Computed values

With r2SCAN meta-GGA, we obtain for HfTa3C4 [Cmmm, orthorhombic] a resistivity at 300 K of 23 μΩ cm.